Computed values

| compound | symmetry | system | functional | remark | result |
|---|---|---|---|---|---|
| monoclinic tungsten diphosphide | - | substitutional vanadium on the W site, 16.7% V | DFT (PBEsol) | - | electronic density of states near the Fermi level (within about 0.4 eV) 0.345 states/eV per atom |
| orthorhombic Sr$_{3}$Mg$_{2}$Au$_{3}$Sn intermetallic | #38 | - | DFT (PBEsol) | doubtful | electronic density of states near the Fermi level (within about 0.2 eV) 0.610 states/eV per atom |
| tetragonal YTiIr$_{2}$Al intermetallic | #119 | neutral Ir-site vacancy, 25-atom cell | MN15-L | - | electronic density of states near the Fermi level (within about 0.4 eV) 0.756 states/eV per atom |
| orthorhombic zirconium cobalt silicide (ZrCoSi$_{2}$) | #71 | - | TM | - | electronic density of states near the Fermi level (within about 0.4 eV) 0.375 states/eV per atom |
| In5GaSb6 | P2 | neutral Sb vacancy (next to 1 Ga and 3 In), 24-atom cell | DFT (r2SCAN) | - | mean radial displacement of the defect's first coordination shell (positive outward) -0.239 Å; maximum atomic displacement in the host lattice 0.917 Å |
| tetragonal yttrium iron iridium silicide (YFeIrSi$_{2}$) | #119 | (100)-oriented surface, 6.0 Å film | hybrid DFT (HSE06) | - | computed bandgap energy 0.00 eV |
| orthorhombic Al3 As5 Ga3 P1 | #25 | neutral P antisite on the Al site (site 1 of 2), 24-atom cell, from the pure elements | DFT (PBEsol) | - | formation energy E$_{f}$ 2.54 eV |
| cubic rubidium magnesium cadmium fluoride (Rb$_{2}$MgCdF$_{6}$) | #225 | substitutional Zn on the Cd site, 1 in 4 | hybrid DFT (HSE06) | - | computed largest energy gap near the Fermi level 7.401 eV; computed energy gap between occupied and unoccupied states 7.401 eV |